DFT results

| formula | space group | system | theory | calculated band gap [eV] |
|---|---|---|---|---|
| HfNi6Ga | P4/mmm | - | r2SCAN+SOC | 0.00 |
| TiW | No. 227 | - | HSE06 | 0.00 |
| Tl₃H₂F | No. 139 | - | GW (G₀W₀@r2SCAN) | 1.04 |
| ReMoS₄ | No. 38 | - | r2SCAN+rVV10 | 0.00 |
| Hf₂IrSi₂ | No. 71 | - | HSE06 | 0.00 |
| InAl₃AsBi₃ | No. 160 | fixed InAl₃AsSb₃ cell | r2SCAN | 0.00 |
| BaSr₃Co₂Pd₂N₂ | No. 69 | - | SCAN+rVV10 | 0.00 |
| BaCa₂Sr₃F₆ | No. 12 | - | HSE06 | 0.00 |